amorphous gallium-zinc oxide (1:2 Ga:Zn), metal with a share of the trapped electrons at an O vacancy holding one H (charge -1; with two electrons trapped on metals); LAK on r2SCAN geometries (remark: such values missed their lab check; a learned potential made the glass; some sites may ionize in a larger cell; some sites include a lasting rearrangement of the glass; most sites are probably less stable than at charge +1); arithmetic mean of the unsigned ⁷¹Ga quadrupole couplings C_Q (eQV_zz/h) at 18 such gallium sites 27.1 MHz; minimum magnitude of C_Q(⁷¹Ga) over 18 such Ga sites 15.1 MHz; upper end of the range of unsigned ⁷¹Ga quadrupole couplings C_Q at 18 such gallium sites 48.8 MHz; 1σ spread in the absolute ⁷¹Ga quadrupole coupling constant C_Q across 18 sites where the atom is Ga 7.7 MHz
low-density amorphous InGaZnO4 (5.24 g/cm³), metal with a share of the trapped electrons at an O vacancy holding one H (charge -1; with two electrons trapped on metals); DFT (r2SCAN) (remark: such values missed their lab check; a learned potential made the glass; some sites may ionize in a larger cell; most sites are probably less stable than at charge +1); arithmetic mean of the unsigned ⁷¹Ga quadrupole couplings C_Q (eQV_zz/h) at 11 such gallium sites 20.7 MHz; minimum magnitude of C_Q(⁷¹Ga) over 11 such Ga sites 8.0 MHz; upper end of the range of unsigned ⁷¹Ga quadrupole couplings C_Q at 11 such gallium sites 33.6 MHz; 1σ spread in the absolute ⁷¹Ga quadrupole coupling constant C_Q across 11 sites where the atom is Ga 8.4 MHz
amorphous gallium-zinc oxide (2:1 Ga:Zn), nearest metal to an H on metal at an O vacancy holding two H (charge +2); HSE06 on r2SCAN geometries (remark: such values missed their lab check; a learned potential made the glass; most sites include a lasting rearrangement of the glass); arithmetic mean of the unsigned ⁷¹Ga quadrupole couplings C_Q (eQV_zz/h) at 7 such gallium sites 18.4 MHz; minimum magnitude of C_Q(⁷¹Ga) over 7 such Ga sites 10.1 MHz; upper end of the range of unsigned ⁷¹Ga quadrupole couplings C_Q at 7 such gallium sites 26.0 MHz; 1σ spread in the absolute ⁷¹Ga quadrupole coupling constant C_Q across 7 sites where the atom is Ga 6.7 MHz; mean magnitude of the ⁷¹Ga quadrupole coupling constant C_Q over the 4 sites bonded to 3 O and 1 H 19.9 MHz; mean magnitude of the ⁷¹Ga quadrupole coupling constant C_Q over the 3 sites bonded to 4 O and 1 H 16.4 MHz
In-Ga-Zn oxide (amorphous, 1:1:2 metal atomic ratio), nearest metal to an H on metal at interstitial H (charge -1); DFT (r2SCAN) (remark: such values missed their lab check; a learned potential made the glass; some sites include a lasting rearrangement of the glass; most sites probably have a lower form); arithmetic mean of the unsigned ⁷¹Ga quadrupole couplings C_Q (eQV_zz/h) at 9 such gallium sites 17.5 MHz; minimum magnitude of C_Q(⁷¹Ga) over 9 such Ga sites 15.4 MHz; upper end of the range of unsigned ⁷¹Ga quadrupole couplings C_Q at 9 such gallium sites 22.0 MHz; 1σ spread in the absolute ⁷¹Ga quadrupole coupling constant C_Q across 9 sites where the atom is Ga 2.2 MHz; mean magnitude of the ⁷¹Ga quadrupole coupling constant C_Q over the 4 sites bonded to 3 O and 1 H 17.2 MHz; mean magnitude of the ⁷¹Ga quadrupole coupling constant C_Q over the 4 sites bonded to 4 O and 1 H 16.7 MHz
amorphous In-Ga-Zn oxide (In:Ga:Zn = 2:1:1), metal atom (of those within 4 Å) whose 1s level changes most at an O vacancy (charge +2); LAK on r2SCAN geometries (remark: such values missed their lab check; a learned potential made the glass; most sites include a lasting rearrangement of the glass); arithmetic mean of the unsigned ⁷¹Ga quadrupole couplings C_Q (eQV_zz/h) at 5 such gallium sites 25.7 MHz; minimum magnitude of C_Q(⁷¹Ga) over 5 such Ga sites 12.1 MHz; upper end of the range of unsigned ⁷¹Ga quadrupole couplings C_Q at 5 such gallium sites 39.7 MHz; 1σ spread in the absolute ⁷¹Ga quadrupole coupling constant C_Q across 5 sites where the atom is Ga 12.5 MHz
In-Ga-Zn oxide (amorphous, 2:1:2 metal atomic ratio), metal with a share of the trapped electrons at an O vacancy holding one H (charge -1; with two electrons trapped on metals); LAK on r2SCAN geometries (remark: such values missed their lab check; a learned potential made the glass; most sites may ionize in a larger cell; some sites aren't minima in HSE06; some sites include a lasting rearrangement of the glass; most sites are probably less stable than at charge +1); arithmetic mean of the unsigned ⁷¹Ga quadrupole couplings C_Q (eQV_zz/h) at 8 such gallium sites 25.5 MHz; minimum magnitude of C_Q(⁷¹Ga) over 8 such Ga sites 16.8 MHz; upper end of the range of unsigned ⁷¹Ga quadrupole couplings C_Q at 8 such gallium sites 29.7 MHz; 1σ spread in the absolute ⁷¹Ga quadrupole coupling constant C_Q across 8 sites where the atom is Ga 4.5 MHz
amorphous indium-gallium oxide (1:1 In:Ga), nearest metal to an H on metal at interstitial H (charge -1); DFT (r2SCAN) (remark: such values missed their lab check; a learned potential made the glass; some sites include a lasting rearrangement of the glass; most sites probably have a lower form); arithmetic mean of the unsigned ⁷¹Ga quadrupole couplings C_Q (eQV_zz/h) at 20 such gallium sites 19.2 MHz; minimum magnitude of C_Q(⁷¹Ga) over 20 such Ga sites 9.4 MHz; upper end of the range of unsigned ⁷¹Ga quadrupole couplings C_Q at 20 such gallium sites 30.1 MHz; 1σ spread in the absolute ⁷¹Ga quadrupole coupling constant C_Q across 20 sites where the atom is Ga 6.6 MHz; mean magnitude of the ⁷¹Ga quadrupole coupling constant C_Q over the 7 sites bonded to 3 O and 1 H 22.4 MHz; mean magnitude of the ⁷¹Ga quadrupole coupling constant C_Q over the 12 sites bonded to 4 O and 1 H 17.4 MHz
In-Ga-Zn oxide (amorphous, 5:1:6 metal atomic ratio), metal with a share of the trapped electrons at an O vacancy (charge 0); LAK on r2SCAN geometries (remark: such values missed their lab check; a learned potential made the glass; some sites may ionize in a larger cell; some sites include a lasting rearrangement of the glass); upper end of the range of unsigned ⁷¹Ga quadrupole couplings C_Q at 7 such gallium sites 23.1 MHz; 1σ spread in the absolute ⁷¹Ga quadrupole coupling constant C_Q across 7 sites where the atom is Ga 4.4 MHz
amorphous indium-gallium oxide (2:1 In:Ga), metal atom (of those within 4 Å) whose 1s level changes most at an O vacancy (charge +2); HSE06 on r2SCAN geometries (remark: such values missed their lab check; a learned potential made the glass; some sites aren't minima in HSE06; some sites include a lasting rearrangement of the glass); arithmetic mean of the unsigned ⁷¹Ga quadrupole couplings C_Q (eQV_zz/h) at 14 such gallium sites 22.4 MHz; minimum magnitude of C_Q(⁷¹Ga) over 14 such Ga sites 9.4 MHz; upper end of the range of unsigned ⁷¹Ga quadrupole couplings C_Q at 14 such gallium sites 34.2 MHz; 1σ spread in the absolute ⁷¹Ga quadrupole coupling constant C_Q across 14 sites where the atom is Ga 7.5 MHz